1. AlMoN2 (P4/mmm): DFT (PBEsol) (remark: without LO-TO splitting) maximum zone-center phonon frequency (no LO-TO splitting) 553 1/cm